Simulation summary

Q: What does scalar-relativistic PBE0 give for an isolated neutral Y–Xe atom pair (lowest electronic state found, head-on collision, by centre-of-mass energy) (remark: not checked against measurements)?
A: The minimum internuclear distance at a collision energy of 1 eV is 2.652 Å, the minimum internuclear distance at a collision energy of 3 eV is 2.329 Å, the minimum internuclear distance at a collision energy of 10 eV is 1.975 Å, the minimum internuclear distance at a collision energy of 30 eV is 1.644 Å, the minimum internuclear distance at a collision energy of 100 eV is 1.285 Å and the minimum internuclear distance at a collision energy of 300 eV is 0.975 Å.

Task: estimate the scalar-relativistic MP2 result for an isolated neutral Si–Ni atom pair (lowest electronic state found, head-on collision, by centre-of-mass energy) (remark: not checked against measurements).
Answer: minimum internuclear distance at a collision energy of 30 eV 1.096 Å, minimum internuclear distance at a collision energy of 300 eV 0.675 Å, minimum internuclear distance at a collision energy of 1000 eV 0.4572 Å and minimum internuclear distance at a collision energy of 3000 eV 0.3039 Å